clean Co(0001) surface, reaction Ru(tmm)(CO)3 → C7H5O3Ru* + H* (by C-H scission; Ru(tmm)(CO)3 = tricarbonyl(trimethylenemethane)ruthenium) at a full inhibitor layer of (dimethylamino)trimethylsilane (bound by SiMe3(NMe2) → SiC5H14N* + ½ H2; 2.0 per nm²), less one molecule per cell,, 1.47 nm² surface unit cell, gas-phase pressure of 10 Pa
functional: transition-state theory on rev-vdW-DF2//r²SCAN+rVV10
remark: not checked against measurements; an unconfirmed saddle; with estimated vibrations
Arrhenius activation energy Ea with the adsorbed state as initial state, T = 250 °C: 0.56 eV
log10[k(250 °C)/s⁻¹] for the adsorbed precursor state reacting: 7.5
log10 of the probability of reaction per gas-surface collision at 250 °C: 0.0

Si(110), with one H on each top Si atom, after adsorbing 4.8 HCl per nm², 1.25 nm² cell
functional: r²SCAN+rVV10
remark: a rebuilt layer, which a real surface needn't reach; from a provisional projection
avg. ICOHP(Si–Si) of intact backbonds before modification (lifted surface Si bound to 2 added Cl): -5.58 eV
⟨ICOHP⟩ of intact backbonds to Si after modification (lifted surface Si bound to 2 added Cl): -5.67 eV

O-vacancy center near the interface of a nitrided SiO2 gate dielectric on polar-oriented 4H-SiC, depth 3.0 Å in a-SiO2 from interface 1, Si-face 4H-SiC(0001)/nitrided SiO2, site bound to 2 Si
functional: r2SCAN
remark: one site in one model; a lower state of another sort isn't counted; the same calculation in HSE06 missed its lab check
(+2/0) charge transition level above the VBM of 4H-SiC: 0.46 eV

InGaZnO4 in the amorphous phase, In atom (bonded to 5 O and 1 H; to 6 O without the defect; 1.97 Å from the defect) at an O vacancy holding one H (charge +1; as H on metal; the missing O was bonded to 1 In and 2 Ga; nearest metals Ga at 1.9 Å, Ga at 2.1 Å, In at 2.3 Å, Zn at 2.8 Å and Zn at 3.1 Å)
functional: r2SCAN
remark: such values missed their lab check, which had only other elements; a learned potential made the glass; includes a lasting rearrangement of the glass
¹¹⁵In quadrupole coupling C_Q (eQV_zz/h): -87 MHz
EFG asymmetry parameter η: 0.75

amorphous HfO2 with 6.7 OH/nm², reaction benzotriazole → C6H4N3* + H* (by N-H scission), 1.19 nm² surface unit cell, gas-phase pressure of 10 Pa
functional: transition-state theory on rev-vdW-DF2//r²SCAN+rVV10
remark: this method missed its lab check on sticking probabilities; one patch of a glass that a learned potential made; the product can fall back, so it assumes a further step that takes 1 s
log10 of the net rate per site in s⁻¹ at 150 °C, ignoring competing reactions: -1.7
log10 of the net rate per site in s⁻¹ at 250 °C, ignoring competing reactions: -3.2
log10 of the net rate per site in s⁻¹ at 350 °C, ignoring competing reactions: -5.1
log10 of the net rate per site in s⁻¹ at 450 °C, ignoring competing reactions: -6.5

Sr-substituted m-phase Hf0.75Zr0.25O2 (P21/c) with a Sr cation fraction of 3.12% and a compensating O-vacancy fraction of 1.56%, σ = 0, single SQS configuration, Hf23Zr8SrO63
functional: HSE06
remark: not checked against measurements
mean electronic dielectric constant: 4.28

Ag substituting for one Ti atom at a depth of 4.2 Å in Al-terminated γ-TiAl(110), (hkl) based on the 4-atom cell
functional: rev-vdW-DF2
remark: this method missed its lab check on pure metals
substitution energy E_sub (Ag on the Ti site, elemental solid reference states): 0.80 eV

amorphous In-Zn oxide (In:Zn = 1:3), O atom (bonded to 2 In and 2 Zn; 3.51 Å from the defect) at interstitial H (charge -1; as a hydroxyl; nearest metals Zn at 2.3 Å, Zn at 2.4 Å, Zn at 2.5 Å, Zn at 2.7 Å and Zn at 2.9 Å)
functional: r2SCAN
remark: such values missed their lab check; a learned potential made the glass; it may ionize in a larger cell; metals trap two of the electrons, and in HSE06 such forms are almost never as stable as charge +1; includes a lasting rearrangement of the glass
¹⁷O quadrupole coupling C_Q (eQV_zz/h): 1.74 MHz
EFG asymmetry parameter η: 0.80

NH2- and NH-covered beta-phase Si3N4(0001) (6.0 and 6.0 per nm², respectively), C atom (in C4H12NSi; bonded to 3 H and N; one of 2 alike) of the adsorbed product of the step N-H* + SiMe2(NMe2)2 → N-SiMe2(NMe2)* + HNMe2, surface coverage 0.67 nm⁻²
functional: r²SCAN ΔSCF on r²SCAN+rVV10 geometries
remark: not checked against measurements; the product may have lower forms
C 1s XPS chemical shift vs. C bonded to 3 H and one N in gas-phase BDMADMS: -1.01 eV
C 1s XPS binding energy shift due to initial-state effects, relative to C attached to 3 H and N in bis(dimethylamino)dimethylsilane (BDMADMS) vapor: -0.10 eV
core-hole screening component of the C 1s XPS chemical shift (relative to C with 3 H and one N as bonded neighbors in SiMe2(NMe2)2 vapor): -0.91 eV

gas-phase reaction Hf(NMe2)2(OiPr)2 → Hf(NMe2)(OiPr)2 + NMe2
functional: a collision-limit estimate on ωB97M-V//PBE0-D3(BJ)
remark: not checked against measurements
log10 of the upper-bound first-order rate constant (s⁻¹) in the high-pressure limit at 200 °C: -22.5
log10 of the upper-bound first-order rate constant (s⁻¹) in the high-pressure limit at 300 °C: -15.2
log10 of the upper-bound first-order rate constant (s⁻¹) in the high-pressure limit at 400 °C: -10.0

CrB-type TaB
functional: PBEsol
remark: not checked against measurements
total EPC strength λ: 0.236
a-axis transport EPC constant: 0.230
b-axis transport EPC constant: 0.237
λtr,c: 0.230
logarithmically averaged phonon energy ħω_log: 29.3 meV

an isolated pair of neutral Si and Xe atoms, lowest electronic state found, relative to the separate atoms
functional: scalar-relativistic MP2
remark: not checked against measurements
pair interaction energy at an interatomic distance of 1 Å: 146.5 eV
pair interaction energy at an interatomic distance of 1.1 Å: 103.2 eV
pair interaction energy at an interatomic distance of 1.2 Å: 73.40 eV
pair interaction energy at an interatomic distance of 1.3 Å: 52.02 eV
pair interaction energy at an interatomic distance of 1.4 Å: 36.55 eV
pair interaction energy at an interatomic distance of 1.5 Å: 25.46 eV